Rb$_2$HfCl$_6$(0001) surface (R$\bar{3}$, #148), 11.6 Å film by DFT-HSE06 => electron affinity 2.29 eV
Ga$_8$TeSe$_5$S$_2$ (P3m1, #156) by HSE03 => calculated widest gap near the Fermi level 1.084 eV, calculated gap between filled and empty levels 1.084 eV
Cs$_4$RuO$_4$(0 1 0) surface (C2/m, #12), 13.2 Å film by DFT-r2SCAN => electron affinity 2.66 eV
beta-W by DFT-r2SCAN => density of states within about 0.4 eV of the Fermi level 0.368 states/eV per atom
Ba$_2$Ti$_6$O$_{13}$ (C2/m, #12), substitutional yttrium on the titanium site ($\mathrm{Y_{Ti}}$) (site 3 of 3), 1 in 12 by DFT-r2SCAN => lattice constant a 15.38 Å, lattice constant b 3.961 Å, lattice constant c 9.099 Å, mean distance from the doped site to its 6 nearest neighbours 2.225 Å, change in volume per atom 2.886 %
CrV$_2$MoN$_4$ (P3m1, #156) by DFT-PBEsol => elastic constant C33 861.2 GPa, elastic constant C44 276.6 GPa, Poisson's ratio (Hill average) 0.211, longitudinal speed of sound in a polycrystal 9.874 km/s, transverse speed of sound in a polycrystal 5.979 km/s, elastic Debye temperature 960.6 K
Hf$_5$ScRu$_4$Ni$_2$ (I4/mmm, #139) by DFT-HSE06 => formation energy -0.77 eV per atom
BaNiGe(1 0 0) surface (P4/nmm, #129), 10.3 Å film by DFT (LDA) => work function 2.26 eV
PtNi3 (R-3m), (10-10) surface, 5.3 Å film by DFT (LDA) (remark: doubtful: it includes the strain energy of another functional's geometry) => surface energy 2.74 J/m²
Ti$_6$Ru$_5$Ir(0 0 1) surface (Immm, #71), 6.5 Å film by optB88-vdW (remark: doubtful: it includes the strain energy of another functional's geometry) => surface energy 2.77 J/m²
Ga2Al4AsSb5 (P3m1), neutral Ga-on-Al antisite (site 3 of 4), 36-atom cell, from the pure elements by DFT-HSE06 (remark: doubtful: it includes the strain energy of another functional's geometry) => formation energy 0.27 eV
V$_6$Mo$_2$Mn(0 0 1) surface (C2/m, #12), 12.6 Å film by DFT (LDA) => density of states within about 0.2 eV of the Fermi level 1.079 states/eV per atom
YCuO3 (Pnma), Hf substituting for Y, 1 in 8 by r2SCAN+D3(BJ)-ATM (remark: doubtful: the moment doesn't fit the electron count, so bands are partly filled on this k-mesh) => calculated widest gap near the Fermi level 0.315 eV, calculated gap between filled and empty levels 0.000 eV
Cr$_3$CAs(1 1 0) surface (Cmcm, #63), 5.6 Å film by DFT-r2SCAN (remark: not the ground state; doubtful) => calculated band gap 0.00 eV
In$_5$Al$_3$P$_7$As (R3m, #160) by DD-PBE0 => calculated widest gap near the Fermi level 1.279 eV, calculated gap between filled and empty levels 1.279 eV
Hf$_5$In$_3$ (P6$_3$/mcm, #193), substitutional tantalum on the hafnium site ($\mathrm{Ta_{Hf}}$) (8-fold site), 1 in 20 by BLYP => density of states within about 0.4 eV of the Fermi level 0.867 states/eV per atom